[r²SCAN] tetragonal IrO2 (iridium dioxide) (P4_2/mnm), La(Ir): La Bader charge = 2.17 e, local magnetic moment on La = 0 μB, relaxation volume = 15.5 Å^3, closest La-O contact = 2.18 Å
[r²SCAN] cubic Ta (tantalum metal) (Im-3m), La diffusion via vacancies, on the Ta sublattice, in a pair with one Ta vacancy: Bader charge on La in the most stable configuration = 0.39 e, local magnetic moment on La in the most stable configuration = 0 μB, relaxation volume in the lowest-energy state = 0.9 Å^3, shortest La–Ta interatomic distance in the most stable configuration = 2.81 Å
[r²SCAN] an extra La atom in amorphous MgSiO3, charge +3, mean over cells (remark: a learned potential made the glass): La Bader charge, initial configuration of migration = 2.25 e, initial-state total magnetic moment for migration = 0.0 μB, d_min(La–X), X = any atom, migration initial state = 2.34 Å, elastic strain energy of the glass network at the start of migration = 4.04 eV
[r²SCAN] hexagonal lanthana (P-3m1), Cu(La), q = -2: average partial charge from Bader analysis of 2 lanthanum atoms 3.6 Å away from the defect center = 2.06 e, QTAIM charge of a single La atom 3.8 Å away from the defect centre = 2.10 e, QTAIM charge of a single O atom 3.9 Å away from the defect centre = -1.37 e, QTAIM charge of a single O atom 4.1 Å away from the defect centre = -1.37 e, QTAIM charge of a single O atom 4.2 Å away from the defect centre = -1.37 e, QTAIM charge of a single La atom 5.2 Å away from the defect centre = 2.08 e